- Ir$_{2}$AuZn$_{8}$ (No. 65): r2SCAN hyperbolic bandwidth 0.00 eV, average interband ε₂ between 800 and 2500 nm 41
- ZrTiMn2 (P4/mmm): r2SCAN hyperbolic bandwidth 0.00 eV, average interband ε₂ between 800 and 2500 nm 23
- Ni8Ge2As (C2/m): r2SCAN hyperbolic bandwidth 0.00 eV, average interband ε₂ between 800 and 2500 nm 39
- La$_{2}$Pt$_{4}$Ga$_{3}$As (No. 115): r2SCAN hyperbolic bandwidth 0.00 eV, average interband ε₂ between 800 and 2500 nm 40
- YMg11 (I41/amd): r2SCAN hyperbolic bandwidth 0.00 eV, average interband ε₂ between 800 and 2500 nm 77
- Sc$_{5}$TaC$_{4}$ (No. 12): r2SCAN hyperbolic bandwidth 0.00 eV, average interband ε₂ between 800 and 2500 nm 23
- Ba$_{3}$Zn$_{2}$Ga$_{9}$ (No. 71): r2SCAN hyperbolic bandwidth 0.00 eV, average interband ε₂ between 800 and 2500 nm 45
- YScPd$_{4}$Ga$_{2}$ (No. 187): r2SCAN hyperbolic bandwidth 0.00 eV, average interband ε₂ between 800 and 2500 nm 27
- Y5Ga3 (P4/ncc): r2SCAN hyperbolic bandwidth 0.00 eV, average interband ε₂ between 800 and 2500 nm 37
- Y$_{6}$C$_{2}$PSe$_{3}$ (No. 12): r2SCAN hyperbolic bandwidth 0.00 eV, average interband ε₂ between 800 and 2500 nm 0.74
- Ba$_{2}$Ag$_{4}$ZnIn$_{3}$ (No. 115): r2SCAN hyperbolic bandwidth 0.00 eV, average interband ε₂ between 800 and 2500 nm 36
- BaMg$_{2}$Ga (No. 129): r2SCAN hyperbolic bandwidth 0.00 eV, average interband ε₂ between 800 and 2500 nm 32
- Mg$_{3}$TaPt$_{12}$ (No. 123): r2SCAN hyperbolic bandwidth 0.00 eV, average interband ε₂ between 800 and 2500 nm 39
- YRhCuSi$_{2}$ (No. 119): r2SCAN hyperbolic bandwidth 0.00 eV, average interband ε₂ between 800 and 2500 nm 33
- Ca$_{2}$IrIn$_{8}$ (No. 123): r2SCAN hyperbolic bandwidth 0.00 eV, average interband ε₂ between 800 and 2500 nm 58
- Tb$_{2}$Mg$_{3}$Ni$_{2}$ (No. 65): r2SCAN hyperbolic bandwidth 0.00 eV, average interband ε₂ between 800 and 2500 nm 42
- Ta4Nb5Au (P4/mmm): r2SCAN hyperbolic bandwidth 0.00 eV, average interband ε₂ between 800 and 2500 nm 51
- AgZn2 (C2/m): r2SCAN hyperbolic bandwidth 0.00 eV, average interband ε₂ between 800 and 2500 nm 21
- La3MgAg4 (P4/mmm): r2SCAN hyperbolic bandwidth 0.00 eV, average interband ε₂ between 800 and 2500 nm 39
- Ca$_{2}$LaZn$_{2}$In$_{2}$ (No. 166): r2SCAN hyperbolic bandwidth 0.00 eV, average interband ε₂ between 800 and 2500 nm 29
- CaMg$_{5}$Ag$_{6}$ (No. 71): r2SCAN hyperbolic bandwidth 0.00 eV, average interband ε₂ between 800 and 2500 nm 44
- LaPd$_{6}$Te$_{2}$ (No. 107): r2SCAN hyperbolic bandwidth 0.00 eV, average interband ε₂ between 800 and 2500 nm 26
- Ba$_{2}$Mg$_{3}$Zn (No. 166): r2SCAN hyperbolic bandwidth 0.00 eV, average interband ε₂ between 800 and 2500 nm 41
- CaNiIn$_{6}$ (No. 123): r2SCAN hyperbolic bandwidth 0.00 eV, average interband ε₂ between 800 and 2500 nm 38